[r2SCAN] Ti3MoSi4 in Pmmm, neutral C interstitial, 32-atom cell, from the pure elements: E_form = 0.4 eV
[TM] HfNb₂VN₄ in P3m1, #156, neutral native nitrogen interstitial, 32-atom cell, from the pure elements (remark: doubtful: it includes the strain energy of another functional's geometry): E_form = 4.2 eV
[r2SCAN] CoPt₄ in I4/mmm, #139, neutral platinum vacancy (next to 12 Pt), 25-atom cell, Co-rich: E_form = 0.7 eV
[PBEsol] LaLuAl₂O₆ in Imm2, #44, neutral lutetium vacancy, 40-atom cell, from the pure elements: E_form = 11.9 eV
[r2SCAN] Sr₃ScIn₁₂ in P4/mmm, #123, neutral native strontium interstitial, 32-atom cell, from the pure elements: E_form = 0.4 eV
[PET-OMat-S (machine-learned potential)] Pt9InSn2 in P4/mmm, neutral Pt vacancy (site 3 of 4), 24-atom cell, from the pure elements: E_form = 0.9 eV
[MS0] Mg₅Zn₃O₈ in P2/m, #10, neutral magnesium vacancy (site 2 of 3), 32-atom cell, from the pure elements (remark: doubtful: it includes the strain energy of another functional's geometry): E_form = 8.3 eV
[PET-OMAD-S (machine-learned potential)] SrMg₄Zn in Pmma, #51, neutral strontium on the magnesium site (next to 8 Mg, 2 Sr and 2 Zn), 24-atom cell, from the pure elements: E_form = 0.5 eV
[r²SCAN+D4] ZnBiInS₄ in Imma, #74, neutral zinc vacancy, 28-atom cell, from the pure elements (remark: doubtful: it includes the strain energy of another functional's geometry): E_form = 3.0 eV
[PBEsol] FrAgF₅ in C2/m, #12, neutral fluorine vacancy (site 2 of 3), 28-atom cell, from the pure elements: E_form = 1.4 eV
[MS-PBEl] SrPt3 in R-3m, neutral O interstitial, 36-atom cell, Sr-rich (remark: doubtful: it includes the strain energy of another functional's geometry): E_form = -0.3 eV
[HSE06] TiCo₂Al₃ in P4/mmm, #123, neutral titanium on the cobalt site, 24-atom cell, from the pure elements (remark: doubtful: it includes the strain energy of another functional's geometry): E_form = 2.0 eV
[r²SCAN+rVV10] monoclinic V₆C₅ in C2/m, #12, neutral nitrogen at an interstitial site, 33-atom cell, V-rich: E_form = -0.5 eV
[MACE-MPA-0 (machine-learned potential)] Y₂HfPt₃Si₄ in P4̄m2, #115, neutral platinum vacancy (8-fold site), 30-atom cell, from the pure elements: E_form = 3.4 eV
[optB88-vdW] In6GaSb7 in P1, neutral Sb-on-In antisite (site 5 of 6), 28-atom cell, from the pure elements (remark: doubtful: it includes the strain energy of another functional's geometry): E_form = 1.4 eV
[HSE06] WMo₃C₂ in P2, #3, neutral oxygen at an interstitial site, 24-atom cell, from the pure elements (remark: doubtful: it includes the strain energy of another functional's geometry): E_form = 0.3 eV
[PBEsol] In4Al3P6As in R3m, neutral In vacancy (site 2 of 4), 42-atom cell, from the pure elements: E_form = 4.0 eV
[HSE06] Ga₅Al₂P₇ in R3m, #160, neutral phosphorus vacancy (site 3 of 7), 42-atom cell, from the pure elements (remark: doubtful: it includes the strain energy of another functional's geometry): E_form = 4.0 eV
[HSE06] SrMg₂Rh₂ in P4/mbm, #127, neutral strontium vacancy, 30-atom cell, from the pure elements (remark: doubtful: it includes the strain energy of another functional's geometry): E_form = 1.0 eV
[PET-OMAD-S (machine-learned potential)] ScZrPd₆ in P4/mmm, #123, neutral zirconium on the palladium site (next to 8 Pd and 4 Sc), 32-atom cell, from the pure elements: E_form = 0.9 eV
[HSE06] W3Mo in C2/m, neutral Mo vacancy, 32-atom cell, Mo-rich (remark: doubtful: it includes the strain energy of another functional's geometry): E_form = 4.0 eV
[MS0] MgCdZn₂O₄ in I4̄, #82, neutral magnesium vacancy, 32-atom cell, from the pure elements (remark: doubtful: it includes the strain energy of another functional's geometry): E_form = 7.8 eV
[PET-OMat-S (machine-learned potential)] Pd₄Ni in R3̄m, #166, neutral nickel on the palladium site (next to 3 Ni and 9 Pd), 35-atom cell, Pd-rich: E_form = 0.1 eV
[r2SCAN] Ta2NbSb in P42/mmc, neutral Nb-on-Ta antisite, 32-atom cell, from the pure elements: E_form = -0.3 eV
[HSE06] TaMo2 in P4/mmm, neutral Mo vacancy (next to 8 Mo), 24-atom cell, Ta-rich (remark: doubtful: it includes the strain energy of another functional's geometry): E_form = 4.8 eV
[SevenNet-l3i5 (machine-learned potential)] Ti₂Nb₄CN₅ in P1, #1, neutral titanium vacancy (next to 6 N), 36-atom cell, from the pure elements: E_form = 2.2 eV
[PBEsol] In3GaAl3N7 in R3m, neutral In vacancy (site 3 of 3), 42-atom cell, from the pure elements: E_form = 5.9 eV
[r2SCAN] K5PdO2I in P4/mmm, neutral O vacancy, 36-atom cell, from the pure elements: E_form = 4.4 eV
[PET-MAD-S 1.6 (machine-learned potential)] LaPt₅Sb in P1̄, #2, neutral antimony vacancy, 42-atom cell, from the pure elements: E_form = 2.2 eV
[PBEsol] Pd₅AuAl₆ in P2/m, #10, neutral aluminum vacancy (next to 6 Al, 2 Au and 6 Pd), 24-atom cell, from the pure elements: E_form = 1.5 eV
[r2SCAN] CrIr₃ in Pmmn, #59, neutral iridium vacancy (site 1 of 2), 32-atom cell, Cr-rich: E_form = 1.1 eV
[PBEsol] Ti₄Pd₄Zn in I4/mmm, #139, neutral zinc on the titanium site, 27-atom cell, from the pure elements: E_form = 0.1 eV